HSE06 on r2SCAN+rVV10 geometries gives the 180° polarization domain wall on the (010) plane of orthorhombic Hf<sub>0.821</sub>Y<sub>0.089</sub>Nb<sub>0.089</sub>O<sub>2</sub> (space group No. 29, Pca2_1) (tetragonal distortion of opposite sign in the two domains, polar layers at the same height, Pbca locally, 1 random configuration, cell size 168 sites) (remark: not checked against measurements) a domain wall energy per unit area of -14 mJ/m² and a mean barrier for the wall to move one step, held flat (with oxygen crossing the cation plane) of 297 mJ/m².

LAK on r2SCAN geometries gives an O atom (bonded to 1 In, 1 Ga and 1 Zn at 1.85 to 2.10 Å) in InGaZnO<sub>4</sub> in the amorphous state (defect-free, melt-quenched sample 2) (remark: such values missed their lab check; a learned potential made the glass) an oxygen-17 quadrupolar coupling C_Q of 4.51 MHz.

transition-state theory on r2SCAN+rVV10 gives the reaction AlMe3 → AlMe2* + Me* (AlMe3 = trimethylaluminium) at a full inhibitor layer of aniline (bound by aniline + OH* → C6H6N* + H2O; 4.5 per nm²), less one molecule per cell, on amorphous Al2O3 with 7.2 OH per nm² (1.11 nm² cell, gas at 10 Pa) (remark: not checked against measurements; one patch of a glass that a learned potential made; the slab has a lower form; with estimated vibrations) a lg(A/s⁻¹) for the forward reaction of the adsorbed reactant, T = 250 °C of 8.5 and a log10 of the rate constant from the adsorbed state in s⁻¹ at 250 °C of 3.7.

r2SCAN gives an O atom (bonded to 1 In and 3 Zn; 3.13 Å from the defect) at interstitial H (charge -1; as H on metal; nearest metals Zn at 1.7 Å, Zn at 1.7 Å, In at 2.7 Å, In at 3.0 Å and Zn at 3.0 Å) in In-Zn-O in the amorphous phase (In:Zn at. ratio 1:5) (remark: not checked against measurements; a learned potential made the glass; usually not the lowest form at this charge; without the cell's charged background, about 0.2 eV higher per unit of positive charge; with the core hole its sign may differ) a ΔE<sub>B</sub>(O 1s, initial state) with respect to the pristine-film O average of 0.14 eV and a change in the atom's initial-state O 1s binding energy on introducing the defect of 0.00 eV.